Computed values

Rh4CuAl5 (space group P4/mmm) (-1.2% biaxial strain in the (001) plane) was studied in PET-OMat-S (machine-learned potential), where its elastic strain energy equals 2.777 meV per atom and its direction-averaged in-plane stress σ<sub>ip</sub> (positive for tension) equals -2.803 GPa.
silver thioarsenate (space group Pmn2<sub>1</sub>, orthorhombic) (+2% biaxial strain in the (100) plane, other dimensions held) was studied in PET-OMat-S (machine-learned potential), where its elastic strain energy equals 6.289 meV per atom and its direction-averaged in-plane stress σ<sub>ip</sub> (positive for tension) equals 2.068 GPa.
Within SevenNet-l3i5+D3(BJ) (machine-learned potential), Ga1 In1 S3 (space group Cmc2<sub>1</sub>, orthorhombic) (-2.4% biaxial strain in the (010) plane) is found to have an elastic strain energy of 9.773 meV per atom and a direction-averaged in-plane stress σ<sub>ip</sub> (positive for tension) of -3.008 GPa.
As1 Cd1 Sb1 Sn1 (space group Cc, monoclinic) (+1% uniaxial strain along [001]) was studied in optPBE-vdW, where its elastic strain energy equals 0.454 meV per atom and its longitudinal stress in uniaxial tension (+) or compression (−) equals 0.505 GPa.
Within GGA-PBEsol, Cd1 Pb2 S5 Sn2 (space group R-3m, rhombohedral) (+0.5% biaxial strain in the (0001) plane) is found to have an elastic strain energy of 0.202 meV per atom and a direction-averaged in-plane stress σ<sub>ip</sub> (positive for tension) of 0.444 GPa.
Within SevenNet-l3i5 (machine-learned potential), TiW2AlC2 (space group P63/mmc) (+3% biaxial strain in the (0001) plane, other dimensions held) is found to have an elastic strain energy of 30.68 meV per atom and a direction-averaged in-plane stress σ<sub>ip</sub> (positive for tension) of 12.47 GPa.
Within GGA-PBEsol, willemite-II silicon nitride (space group I-43d, cubic) (+1.5% biaxial strain in the (001) plane, other dimensions held) is found to have an elastic strain energy of 7.397 meV per atom and a direction-averaged in-plane stress σ<sub>ip</sub> (positive for tension) of 8.261 GPa.
Ag3 Co3 Mo2 (space group Amm2, orthorhombic) (+3% uniaxial strain along [010], other dimensions held) was studied in EAM (force field), where its elastic strain energy equals 7.850 meV per atom and its longitudinal stress in uniaxial tension (+) or compression (−) equals 5.363 GPa.
Zr6IrSb2 (space group P-62m) (+2.4% biaxial strain in the (0001) plane) was studied in MACE-MPA-0 (machine-learned potential), where its elastic strain energy equals 13.64 meV per atom and its direction-averaged in-plane stress σ<sub>ip</sub> (positive for tension) equals 4.036 GPa.
Within PET-OMat-S (machine-learned potential), As3 Fe5 Sb1 (space group Imm2, orthorhombic) (+4.5% shear strain between [001] and [100]) is found to have an elastic strain energy of 6.040 meV per atom and a τ of 2.989 GPa.
Within GGA-PBEsol, Mg1 S1 Se1 Zn1 (space group R3m, rhombohedral) (-2% biaxial strain in the (10-10) plane) is found to have an elastic strain energy of 5.604 meV per atom and a direction-averaged in-plane stress σ<sub>ip</sub> (positive for tension) of -1.947 GPa.
Within GGA-PBEsol, Sc6S2OSe6 (space group Imm2) (-2.4% biaxial strain in the (001) plane) is found to have an elastic strain energy of 2.792 meV per atom and a direction-averaged in-plane stress σ<sub>ip</sub> (positive for tension) of -0.648 GPa.
Within GGA-PBEsol, Pb1 Sn1 Te2 (space group P4/mmm, tetragonal) (-2.25% biaxial strain in the (001) plane, other dimensions held) is found to have an elastic strain energy of 15.09 meV per atom and a direction-averaged in-plane stress σ<sub>ip</sub> (positive for tension) of -3.551 GPa.
Within r²SCAN, Nb3 Ta5 (space group P4/mmm, tetragonal) (+1.5% biaxial strain in the (001) plane) (remark: doubtful) is found to have an elastic strain energy of 6.987 meV per atom.
Within HSE, Fe13 Ge3 (space group Pm-3m, cubic) (-1.5% uniaxial strain along [111]) (remark: doubtful) is found to have an elastic strain energy of 2.405 meV per atom and a longitudinal stress in uniaxial tension (+) or compression (−) of -3.867 GPa.
Cd3 Hg2 S1 Se4 (space group R3m, rhombohedral) (+2% uniaxial strain along [0001], other dimensions held) was studied in r²SCAN, where its elastic strain energy equals 2.607 meV per atom and its longitudinal stress in uniaxial tension (+) or compression (−) equals 1.624 GPa.
Within PET-OMat-S (machine-learned potential), Zr8OsRu (space group P-1) (+1.6% uniaxial strain along [001], other dimensions held) is found to have an elastic strain energy of 3.036 meV per atom and a longitudinal stress in uniaxial tension (+) or compression (−) of 2.834 GPa.
Within EAM (force field), Al1 Ti5 (space group Cmmm, orthorhombic) (+0.8% biaxial strain in the (001) plane) is found to have an elastic strain energy of 0.903 meV per atom and a direction-averaged in-plane stress σ<sub>ip</sub> (positive for tension) of 1.025 GPa.
Within SevenNet-l3i5 (machine-learned potential), anti-CdCl2-type diyttrium carbide (+1.5% biaxial strain in the (10-10) plane, other dimensions held) is found to have an elastic strain energy of 4.537 meV per atom and a direction-averaged in-plane stress σ<sub>ip</sub> (positive for tension) of 2.010 GPa.
Within GGA-PBEsol, As1 Nb1 P1 Ta1 (space group Cm, monoclinic) (+4.5% shear strain between [100] and [010]) is found to have an elastic strain energy of 11.10 meV per atom and a τ of 5.052 GPa.
Within EAM (force field), TiMo4Al (space group C2/m) (+1.5% uniaxial strain along [001]) is found to have an elastic strain energy of 2.394 meV per atom and a longitudinal stress in uniaxial tension (+) or compression (−) of 3.148 GPa.
Within PET-MAD-S 1.6 (machine-learned potential), Mg2 O7 Ta2 (space group C2/m, monoclinic) (-1.5% uniaxial strain along [100]) is found to have an elastic strain energy of 1.536 meV per atom and a longitudinal stress in uniaxial tension (+) or compression (−) of -2.429 GPa.
Within CHGNet 0.3.0 (machine-learned potential), A15 Mo3Al (space group Pm-3n) (+2.25% biaxial strain in the (111) plane, other dimensions held) is found to have an elastic strain energy of 16.70 meV per atom and a direction-averaged in-plane stress σ<sub>ip</sub> (positive for tension) of 8.036 GPa.
Zn3STe2 (space group C222) (-1.5% biaxial strain in the (001) plane) was studied in r²SCAN, where its elastic strain energy equals 3.701 meV per atom and its direction-averaged in-plane stress σ<sub>ip</sub> (positive for tension) equals -1.639 GPa.
Hg1 In2 Pt3 (space group P4/mmm, tetragonal) (+1.5% biaxial strain in the (001) plane) was studied in r²SCAN (remark: doubtful), where its elastic strain energy equals 1.288 meV per atom.
Within PET-OMat-S (machine-learned potential), C14 TaCo<sub>2</sub> (+1.2% biaxial strain in the (10-10) plane) is found to have an elastic strain energy of 4.406 meV per atom and a direction-averaged in-plane stress σ<sub>ip</sub> (positive for tension) of 4.532 GPa.
TaP (space group I41md) (+1% uniaxial strain along [001]) was studied in LDA, where its elastic strain energy equals 1.171 meV per atom and its longitudinal stress in uniaxial tension (+) or compression (−) equals 2.332 GPa.
Al5 As8 Ga3 (space group Cm, monoclinic) (+2.25% uniaxial strain along [001], other dimensions held) was studied in GGA-PBEsol, where its elastic strain energy equals 4.551 meV per atom and its longitudinal stress in uniaxial tension (+) or compression (−) equals 2.867 GPa.
Co2 La2 Mg1 (space group Cmmm, orthorhombic) (-1.2% uniaxial strain along [001]) was studied in SevenNet-l3i5 (machine-learned potential), where its elastic strain energy equals 0.427 meV per atom and its longitudinal stress in uniaxial tension (+) or compression (−) equals -0.478 GPa.
Within MEAM (force field), MoPt2-type VNi<sub>2</sub> (+1.5% shear strain between [010] and [100]) (remark: doubtful: it relaxed to a cell whose proportions differ from the given one's by over 8%) is found to have an elastic strain energy of 1.115 meV per atom and a τ of 1.958 GPa.
Pb3 S4 Sn1 (space group C2/c, monoclinic) (-1.5% uniaxial strain along [001], other dimensions held) was studied in N12, where its elastic strain energy equals 2.464 meV per atom and its longitudinal stress in uniaxial tension (+) or compression (−) equals -1.507 GPa.
Within MACE-MPA-0 (machine-learned potential), LaFeSi3 (space group I4mm) (-3% uniaxial strain along [110]) is found to have an elastic strain energy of 7.634 meV per atom and a longitudinal stress in uniaxial tension (+) or compression (−) of -4.937 GPa.